DFT results

CH3C(CH2)O adsorbed on W(110) / rev-vdW-DF2 / d(C_ads–W_surf), shortest: 2.30 angstrom / d(H_ads–W_surf), shortest: 2.14 angstrom / d(O_ads–W_surf), shortest: 2.14 angstrom / maximum C-H bond length within the adsorbate: 1.14 angstrom / longest C–C bond in the adsorbed species: 1.50 angstrom / d(C–O) in the adsorbate: 1.42 angstrom
CO adsorbed on bare tetragonal W2N(001), of the β-Mo2N type, coverage 0.68 per nm², intact / r²SCAN+rVV10 (remark: the surface is metastable, as it has a lower form) / length of the shortest adsorbate-to-surface C-W bond: 2.01 angstrom / largest C-O bond length change upon adsorption: 0.029 angstrom